Formula & Space group & Method & Remark & Electrical resistivity due to phonon scattering at 373 K, current along a [uOhm cm] & ρ$_{ph}$ along the c axis at 373 K [uOhm cm] & Direction-averaged phonon-limited resistivity at 373 K [uOhm cm] \\
\hline
theta-CuGa$_2$ & - & RPBE + Boltzmann transport & the same calculation in r2SCAN missed its lab check & 10.8 & 12.9 & 11.5 \\
PtPb & P63/mmc & PBEsol + Boltzmann transport & the same calculation in r2SCAN missed its lab check & 16.2 & 34.3 & 19.7 \\